Calculations on Ga-site Zr (Zr_Ga) in 3C-GaP with HSE06 hybrid DFT yield a distance from the Zr atom to its nearest neighbour, P (charge +1) of 2.49 Å, a displacement of the Zr atom from the lattice site (charge +1) of 0.16 Å, a distance from the Zr atom to its nearest neighbour, P (charge 0) of 2.49 Å, a displacement of the Zr atom from the lattice site (charge 0) of 0.12 Å, a distance from the Zr atom to its nearest neighbour, P (charge -1) of 2.48 Å and a displacement of the Zr atom from the lattice site (charge -1) of 0.01 Å.